Task: estimate the DFT-r2SCAN result for brownmillerite Ca₂Al₂O₅.
Answer: nearest-neighbour Al–O distance 1.75 angstrom and nearest-neighbour Ca–O distance 2.32 angstrom